Calculated properties

Al3PAs2 [P3m1], -1% uniaxial strain along [1-100] by PBEsol (remark: without LO-TO splitting) -> top zone-centre optical mode 428 cm^-1
tetragonal AgCu7 [P4/mmm] by EAM (force field) (remark: without LO-TO splitting) -> top zone-centre optical mode 260 cm^-1
rhombohedral Zr2Hf3Ir [R-3m] by r2SCAN (remark: without LO-TO splitting) -> top zone-centre optical mode 209 cm^-1
rhombohedral Co2NiGe2 [R3m], uniaxial strain ∥ [11-20]: -0.8% by SevenNet-l3i5 (machine-learned potential) (remark: without LO-TO splitting) -> top zone-centre optical mode 267 cm^-1
orthorhombic Sc3SnTe2 [Immm] by r2SCAN (remark: without LO-TO splitting) -> top zone-centre optical mode 215 cm^-1
SrCa2Tl2As4 [C2/m] by PBEsol (remark: without LO-TO splitting) -> top zone-centre optical mode 203 cm^-1
trigonal CoPdNi4 [P3m1], uniaxial strain ∥ [11-20]: -1.2% by PET-OMat-S (machine-learned potential) (remark: without LO-TO splitting) -> top zone-centre optical mode 288 cm^-1
tetragonal Cd4S2SeTe [I-42m] by PET-MAD-S 1.6 (machine-learned potential) (remark: without LO-TO splitting) -> top zone-centre optical mode 261 cm^-1